DFT results

compound, case, functional, remark, result
gas-phase dissociative electron attachment e⁻ + 4-ClC6H4NH2 → C6H4Cl (SMILES Clc1cc[c]cc1) + NH2⁻, parent molecule: 4-chloroaniline, CCSD(T)//ωB97X-D3(BJ), not checked against measurements, thermochemical threshold energy at 0 K 3.70 eV
amorphous WO3 with 4.1 OH/nm² (model of the native oxide on W), "MoO2Cl2 adsorbed on a full inhibitor layer of (dimethylamino)trimethylsilane (bound by SiMe3(NMe2) + H* → SiC3H9* + C2H7N; 2.7 per nm²), less one molecule per cell,, 10 Pa gas pressure, 1.46 nm² cell", transition-state theory on HSE06-D3(BJ)//r²SCAN+rVV10, not checked against measurements; one patch of a glass that a learned potential made; with estimated vibrations, "log10 of the equilibrium fractional coverage by the intact molecule, ignoring reactions (400 °C) -7.4"
aqueous cleavage of the B-N bond of B(OH)2-NHB(NH2)2 (a cluster model of boron nitride) by H3PO4, "associative pathway, 3 additional explicit waters, etchant concentration 1 mol/L", ωB97M-V/SMD//B3LYP-D4, this method missed its lab check, gas-phase electronic part of the Gibbs energy barrier at 25 °C -71.3 kJ/mol; continuum solvation part of the Gibbs energy barrier at 25 °C 29.4 kJ/mol; zero-point part of the Gibbs energy barrier at 25 °C 17.3 kJ/mol; thermal enthalpy part of the Gibbs energy barrier at 25 °C -5.4 kJ/mol; entropic (-TΔS) part of the Gibbs energy barrier at 25 °C 67.0 kJ/mol
amorphous In-Ga-Zn-O (In:Ga:Zn = 1:3:2), "O atom (neighbours Ga at 1.81 Å (which has 3 O), Ga at 1.90 Å (4 O), Zn at 2.09 Å (4 O); 2.7 Å from the defect) at an O vacancy (charge +2; the missing O was bonded to 2 Ga and 1 Zn; nearest metals Ga at 2.3 Å, Zn at 2.7 Å, Ga at 3.2 Å, Ga at 3.4 Å and Zn at 3.5 Å)", LAK ΔSCF on r²SCAN geometries, "not checked against measurements; a learned potential made the glass; without the cell's charged background, about 0.2 eV higher per unit of positive charge", core-level O 1s binding-energy shift (relative to its element's mean in the defect-free film) 0.55 eV
anatase-phase TiO2 in which 1 Y and 1 Sb replace Ti atoms in a cell of 8 formula units, "T = 0 K, single domain, strain fixed at the zero-stress geometry, most favorable configuration found, SG Cm, ideal anatase cell axes, a ≤ b", LDA, "the same calculation in r2SCAN+rVV10 missed its lab check; functionals disagree on whether it's polar; the cell is polar, so this may be a frozen ferroelectric's response", mean static permittivity 48.0; static permittivity along a 32.1; static permittivity along b 92.6; static permittivity along c 19.3
Sc-doped rocksalt AlN with 12.5% of the cation sites substituted, "zero stress, one Al42Sc6N48 special quasirandom structure (SQS)", r²SCAN+rVV10, -, effective coordination number of Al 5.9; mean bond length of Al 2.037 Å; effective coordination number of Sc 6.0; mean bond length of Sc 2.133 Å; effective coordination number of N 5.9; mean bond length of N 2.047 Å
2-atom Mo cluster on a free-standing MoS2 monolayer with 1/16 of the top-layer S atoms removed, "best structure from the search, no reaction with the substrate", rev-vdW-DF2, the same calculation in r2SCAN+rVV10 missed its lab check; rests on an intact structure that is metastable against reacting with the surface; the flat form isn't level, energy per atom relative to the bulk metal 2.33 eV; binding energy per atom against free atoms (positive if bound) 4.43 eV
non-crystalline InGaZnO4, "O atom (bonded to 3 In and 1 Zn; 3.62 Å from the defect) at interstitial H (charge +1; as a hydroxyl; nearest metals Ga at 2.3 Å, In at 2.7 Å, In at 2.8 Å, Ga at 2.8 Å and In at 3.0 Å)", HSE06 on r²SCAN geometries, "such values missed their lab check; a learned potential made the glass; the sign means little, as η is near 1", quadrupole coupling C_Q of ¹⁷O -2.09 MHz